{"compound": "4H-carborundum", "system": "F–Si defect pair (F_C–Si_C), 4H polytype, charge 0, spin 1/2, on the quasi-cubic site of C and the quasi-cubic site of C, about C1 symmetry, nucleus: F with 1 Si at 1.62 Å, part of the defect, 2.19 Å from the atom with the most spin", "method": "DD-PBE0 on HSE06 geometries", "¹⁹F isotropic hyperfine interaction A_iso [MHz]": 517, "anisotropic ¹⁹F hyperfine constant b (A∥ = a + 2b) [MHz]": 47.2, "site spin magnetisation (Voronoi-cell integration) [electrons]": 0.061}
{"compound": "GaN(000-1):H", "system": "reaction SiH2(g) + H* → SiH3* (insertion in a surface bond) at a surface N atom, 0.75 ML H coverage, 1.05 nm² surface cell", "method": "ωB97M-V//r2SCAN+rVV10", "remark": "not checked against measurements", "activation barrier relative to the adsorbed state [eV]": 3.23, "activation energy for the back reaction [eV]": 3.56}
{"compound": "OH-terminated α-cristobalite SiO2(101), 4.9 single SiOH/nm²", "system": "reaction O-SiHMe2* + O3 → O-SiMe2(OOOH)* (oxidant's insertion; following O-H* + SiH2Me2 → O-SiHMe2* + H2; the grafted Si is bonded to one O of the surface), A = 1.63 nm² per surface cell", "method": "RPBE//r2SCAN+rVV10", "remark": "not checked against measurements; one determinant describes ozone poorly", "activation barrier relative to the adsorbed state [eV]": -0.01, "ΔETS with reactants at infinite separation as reference [eV]": 0.08, "activation energy for the back reaction [eV]": 3.05, "ΔE‡_overall, largest rise from any state to a subsequent one [eV]": 0.09}
{"compound": "transition state for diffusion of H into the Si-terminated C49-TiSi2(021) surface", "system": "axes a < c < b, the most weakly bound atom of an adsorbed layer of 9.8 H atoms/nm² (8 per cell), with the others left on the surface, between its most stable site up to 2.37 Å deep and that 2.37 to 4.73 Å deep", "method": "rev-vdW-DF2", "remark": "the real surface would probably be partly covered by its own adatoms; the saddle leads to a state with another adatom moved", "ν⊥(H) (lower of two modes perpendicular to the path, fixed host) [cm^-1]": 841, "H local vibrational mode (LVM) frequency, higher of two normal to the migration path, host frozen [cm^-1]": 1451}
{"compound": "amorphous In-Zn oxide (In:Zn = 1:1)", "system": "Zn atom (bonded to 4 O; 3.82 Å from the defect) at an O vacancy holding one H (charge +1; as H on metal; the missing O was bonded to 1 In and 2 Zn; nearest metals Zn at 1.8 Å, Zn at 1.9 Å, In at 2.4 Å, In at 3.4 Å and Zn at 3.5 Å)", "method": "HSE06 on r2SCAN geometries", "remark": "such values missed their lab check; a learned potential made the glass", "zinc-67 quadrupolar coupling C_Q [MHz]": 17.9}
{"compound": "RuCl2(CO)3* dissociation to RuCl(CO)3* + Cl* on Al/Ru(0001) with 13.8 Al atoms/nm²", "system": "in-plane cell area 1.02 nm²", "method": "rev-vdW-DF2", "d(Ru–Cl) at the transition state for the bond being cleaved [Å]": 3.29, "modulus of the imaginary harmonic frequency of the transition structure on a rigid slab [cm^-1]": 32, "net QTAIM charge on the adsorbate in the transition state [e]": -2.93, "zero-point energy correction to the forward activation energy [eV]": -0.02}
{"compound": "β-gallia", "system": "Ag at an interstitial site (Ag_i), chemical potentials referenced to the elemental phases", "method": "HSE06", "remark": "a lower state may be missing; not checked against measurements", "formation energy in the +3 charge state with the Fermi level at the valence band maximum [eV]": 0.00}
{"compound": "indium gallium oxide (amorphous, 2 In per 1 Ga)", "system": "O atom (bonded to 2 In and 1 Ga; to 3 In and 1 Ga without the defect; 2.72 Å from the defect) at an O vacancy (charge +2; the missing O was bonded to 4 In; nearest metals In at 2.2 Å, In at 2.4 Å, In at 2.6 Å, In at 2.7 Å and In at 3.5 Å)", "method": "HSE06 on r2SCAN geometries", "remark": "such values missed their lab check; a learned potential made the glass", "¹⁷O quadrupolar coupling constant C_Q [MHz]": -3.78}
{"compound": "surface-hydroxylated m-HfO2(001) (7.6 OH_br/nm²)", "system": "C atom (bonded to H, 2 C and Hf) of intact adsorbed HfCp(NMe2)3, adsorbate coverage of 0.95 per nm²", "method": "r2SCAN ΔSCF on r2SCAN+rVV10 geometries", "remark": "its lab check passed, but had no case like this; partly dissociated, with a bond stretched by over 18%; at best metastable, as a reacted form is lower", "C 1s binding energy (referenced to the vacuum level of the adsorbate-free surface, calibrated to one measured line) [eV]": 288.62}
{"compound": "baddeleyite (zirconium oxide)", "system": "Zr-site Ru (Ru_Zr), charge +1, spin 3/2, about C1 symmetry, nucleus: O with 1 Ru at 2.04 Å and 3 Zr at 2.19 to 2.34 Å, 2.04 Å from the atom with the most spin", "method": "HSE06", "principal component of A(¹⁷O) with the smallest absolute value [MHz]": 1.68, "intermediate-magnitude principal value of the ¹⁷O hyperfine tensor [MHz]": -5.14, "oxygen-17 hyperfine interaction tensor eigenvalue farthest from zero [MHz]": -8.90, "core-polarization contribution to the ¹⁷O isotropic hyperfine coupling constant [MHz]": 3.15}
{"compound": "aqueous half-reaction [MoOCl2(OH)3]²⁻ + H⁺ + e⁻ ⇌ [MoCl2(OH)4]²⁻", "method": "r2SCAN-D4/SMD//B3LYP-D4 with 12 explicit outer waters", "remark": "the method's mean absolute error on like measurements is 0.30 V", "E° vs SHE [V]": -0.35}
{"compound": "TiN(111) with a complete NH monolayer at the would-be N positions", "system": "Si atom (in ClH2Si; bonded to 2 H and Cl, and to N of the surface) of the adsorbed product of the step N-H* + SiH2Cl2 → N-SiH2Cl* + HCl, adsorbate coverage of 1.08 per nm²", "method": "r2SCAN ΔSCF on r2SCAN+rVV10 geometries", "remark": "its lab check passed, but had no case like this; an idealized termination; the product may have lower forms", "Si 2p3/2 core-level binding energy (CLBE, Fermi-level reference, aligned to one measured peak) [eV]": 101.71}
{"compound": "product complex of the gas-phase ligand exchange MoOCl4 + Al(N(CH3)2)3 → MoO(N(CH3)2)Cl3 + Al(N(CH3)2)2Cl", "system": "total electron spin 0", "method": "ωB97X-D3(BJ)", "Al-Cl bond distance (bond that forms during the reaction) [Å]": 2.31, "aluminum-chlorine bond order from Mayer analysis for the bond that the reaction forms": 0.57}
{"compound": "NiSi", "space_group": "Pnma", "system": "randomly placed Pd atoms on Ni sites, 3.1 per 100 lattice sites, or 6% of the Ni sites", "method": "PBEsol", "DOS at EF [states/(eV atom)]": 0.27}
{"compound": "theta-aluminium oxide", "space_group": "C2/m", "system": "Mg–Mg defect pair (Mg_Al–Mg_Al), ground-state structure at each charge state q", "method": "HSEsol", "remark": "its two charges lie on unlike sites or axes; not checked against measurements", "E(0/+) - E_VBM [eV]": 0.51, "∂(ε(+1/0) − E_VBM)/∂P [meV/GPa]": -11, "pressure coefficient of EC − ε(+1/0) [meV/GPa]": 56}
{"compound": "hafnium zirconate (HfZrO4)", "space_group": "Pc", "system": "Al–Ta defect pair (Al_Zr–Ta_Hf), polar orthorhombic phase, Hf and Zr in alternate (001) planes, charge 0, atom: Ta with 7 O at 1.93 to 2.25 Å, part of the defect", "method": "PBEsol ΔSCF on r2SCAN geometries", "remark": "such values missed their lab check, which had only other elements; the frozen core may make Ta's shifts 10 to 20% too large", "Ta 4f BE shift referenced to the tantalum-on-hafnium defect with charge +1 [eV]": -0.32}